Computed values

HSE06 on r2SCAN geometries predicts that a Ga atom (bonded to 4 O; 2.41 Å from the defect) at interstitial H (charge -1; as H on metal; nearest metals Ga at 1.5 Å, Ga at 2.4 Å, Ga at 3.1 Å, Ga at 3.2 Å and Ga at 3.3 Å) in amorphous Ga2O3 (remark: such values missed their lab check; a learned potential made the glass; usually not the lowest form at this charge; the sign means little, as η is near 1) has a quadrupole coupling C_Q of ⁷¹Ga of -10.9 MHz.
r2SCAN with semicore states predicts that a Ga atom (bonded to 4 O at 1.79 to 1.93 Å) in a-In-Ga-O (cation ratio In:Ga = 1:2) (quenched, defect-free, sample ID 3) (remark: such values missed their lab check; a learned potential made the glass) has a quadrupole coupling C_Q of ⁷¹Ga of 32.6 MHz.